Computed values

Formula  Case  Method  Remark  C_Q (e²qQ/h) of ¹¹⁵In [MHz]  Quadrupolar asymmetry parameter η$_Q$
amorphous InGaZnO4 (cooled at 270 K/ps)  In atom (with a share of the trapped electrons; neighbours O at 2.12, 2.15, 2.26 and 2.54 Å; nearest metal Zn at 2.72 Å; 1.92 Å from the defect) at an O vacancy (charge 0; the missing O was bonded to 2 In and 1 Zn; nearest metals Zn at 1.7 Å, In at 1.9 Å, In at 2.4 Å, Zn at 2.9 Å and Zn at 3.1 Å)  LAK on r²SCAN geometries  such values missed their lab check, which had only other elements; a learned potential made the glass  -355  0.48
amorphous In-Ga-Zn oxide (In:Ga:Zn = 4:1:1)  In atom (bonded to 5 O; to 6 O without the defect; 2.45 Å from the defect) at interstitial H (charge -1; as a hydroxyl; nearest metals Ga at 2.3 Å, In at 2.4 Å, In at 2.6 Å, Zn at 2.7 Å and In at 2.7 Å)  r²SCAN  such values missed their lab check, which had only other elements; a learned potential made the glass; metals trap two of the electrons, and in HSE06 such forms are almost never as stable as charge +1  139  0.33